wurtzite gallium nitride in P6₃mc, P–Li complex (P_N–Li_Ga), charge -1, spin 1/2, about C3v symmetry, nucleus: Ga with 3 N at 1.93 to 1.95 Å and 1 P at 2.24 Å, 2.24 Å from the atom with the most spin, mean of 3 alike | HSE06 (remark: the isotropic part lacks core polarization) | isotropic ⁶⁹Ga hyperfine coupling a: -21.6 MHz | axial ⁶⁹Ga hyperfine coupling b (A∥ = a + 2b): 5.18 MHz